Computed values

At the PET-OMAD-S (machine-learned potential) level, ScAuZn2 [Fm-3m] shows a volume of 15.7 Å^3/atom.

According to r2SCAN, chalcopyrite-type CuPN2 (uniaxial strain ∥ [001]: -1.2%) has a volume of 9.5 Å^3/atom.